Computed values

Crystal & Space group & Theory & Result \\
\hline
C10H13Br2N & Fdd2 & r2SCAN+rVV10 & mean Bader atomic volume of carbon 9.9 Å3; mean Bader atomic volume of hydrogen 6.3 Å3; mean Bader atomic volume of nitrogen 10.7 Å3; mean Bader atomic volume of bromine 37.7 Å3 \\
PuSe2 & P4/nmm & r²SCAN & mean Bader atomic volume of plutonium 20.2 Å3; mean Bader atomic volume of selenium 25.8 Å3 \\
Hf4O & R-3 & r²SCAN & mean Bader atomic volume of hafnium 20.3 Å3; mean Bader atomic volume of oxygen 9.9 Å3 \\
Cu8La6O3P8 & C222 & r²SCAN & mean Bader atomic volume of lanthanum 20.5 Å3; mean Bader atomic volume of copper 12.5 Å3; mean Bader atomic volume of phosphorus 20.6 Å3; mean Bader atomic volume of oxygen 13.6 Å3 \\
Ti5Y & P-62m & r²SCAN & mean Bader atomic volume of yttrium 17.5 Å3; mean Bader atomic volume of titanium 20.1 Å3 \\
Cs2NpS2Cl2 & I4/mmm & r2SCAN+rVV10 & mean Bader atomic volume of cesium 38.3 Å3; mean Bader atomic volume of neptunium 18.9 Å3; mean Bader atomic volume of sulfur 30.9 Å3; mean Bader atomic volume of chlorine 36.1 Å3 \\
AmI4La & C2/c & r2SCAN+rVV10 & mean Bader atomic volume of lanthanum 24.4 Å3; mean Bader atomic volume of americium 25.2 Å3; mean Bader atomic volume of iodine 44.2 Å3 \\
CaMgSi & P4/nmm & r²SCAN & mean Bader atomic volume of calcium 15.8 Å3; mean Bader atomic volume of magnesium 6.9 Å3; mean Bader atomic volume of silicon 47.2 Å3 \\
Al3Ge2Hf3Pd & P-62m & r²SCAN & mean Bader atomic volume of hafnium 15.3 Å3; mean Bader atomic volume of palladium 28.1 Å3; mean Bader atomic volume of aluminum 9.4 Å3; mean Bader atomic volume of germanium 25.8 Å3 \\
CaFeO10Si4 & P4/ncc & r2SCAN+U & mean Bader atomic volume of calcium 12.1 Å3; mean Bader atomic volume of iron 14.7 Å3; mean Bader atomic volume of silicon 2.7 Å3; mean Bader atomic volume of oxygen 16.9 Å3 \\
CaLa4Y2 & R-3m & r²SCAN & mean Bader atomic volume of calcium 27.4 Å3; mean Bader atomic volume of lanthanum 41.6 Å3; mean Bader atomic volume of yttrium 33.3 Å3 \\
F6HSb & C2/m & r2SCAN+rVV10 & mean Bader atomic volume of antimony 8.3 Å3; mean Bader atomic volume of hydrogen 0.9 Å3; mean Bader atomic volume of fluorine 15.4 Å3 \\
Hf4Mn5V3 & Amm2 & r²SCAN & mean Bader atomic volume of hafnium 15.7 Å3; mean Bader atomic volume of vanadium 14.3 Å3; mean Bader atomic volume of manganese 16.6 Å3 \\
InTe2Y & P2/m & r2SCAN+rVV10 & mean Bader atomic volume of yttrium 16.5 Å3; mean Bader atomic volume of indium 30.8 Å3; mean Bader atomic volume of tellurium 44.9 Å3 \\
Ag6FSe2 & C2/m & r²SCAN & mean Bader atomic volume of silver 17.4 Å3; mean Bader atomic volume of selenium 22.2 Å3; mean Bader atomic volume of fluorine 12.0 Å3 \\
NiPt & C2/m & r²SCAN & mean Bader atomic volume of nickel 10.1 Å3; mean Bader atomic volume of platinum 16.2 Å3 \\
LaY2Pd2AgIn3 & Amm2 & r²SCAN & mean Bader atomic volume of lanthanum 22.1 Å3; mean Bader atomic volume of yttrium 16.6 Å3; mean Bader atomic volume of palladium 26.7 Å3; mean Bader atomic volume of silver 22.8 Å3; mean Bader atomic volume of indium 25.4 Å3 \\
MgHfPd2Sb2 & I-42d & r²SCAN & mean Bader atomic volume of magnesium 6.4 Å3; mean Bader atomic volume of hafnium 15.1 Å3; mean Bader atomic volume of palladium 23.4 Å3; mean Bader atomic volume of antimony 29.0 Å3 \\
Sb3SrTe6 & P21/m & r2SCAN+rVV10 & mean Bader atomic volume of strontium 19.8 Å3; mean Bader atomic volume of antimony 26.1 Å3; mean Bader atomic volume of tellurium 40.8 Å3 \\
C3N3RuSr3 & P63/m & r²SCAN & mean Bader atomic volume of strontium 19.3 Å3; mean Bader atomic volume of ruthenium 29.7 Å3; mean Bader atomic volume of carbon 11.7 Å3; mean Bader atomic volume of nitrogen 20.5 Å3 \\
CaAgAl & Pnma & r²SCAN & mean Bader atomic volume of calcium 14.6 Å3; mean Bader atomic volume of silver 32.1 Å3; mean Bader atomic volume of aluminum 19.5 Å3 \\
BeGeNa2Te4 & I-4 & r2SCAN+rVV10 & mean Bader atomic volume of sodium 11.2 Å3; mean Bader atomic volume of beryllium 3.0 Å3; mean Bader atomic volume of germanium 20.1 Å3; mean Bader atomic volume of tellurium 49.4 Å3 \\
Li2RuO3 & C2/m & r²SCAN & mean Bader atomic volume of lithium 2.8 Å3; mean Bader atomic volume of ruthenium 10.3 Å3; mean Bader atomic volume of oxygen 12.1 Å3 \\
GeSi & C2/m & r²SCAN & mean Bader atomic volume of germanium 23.6 Å3; mean Bader atomic volume of silicon 20.1 Å3 \\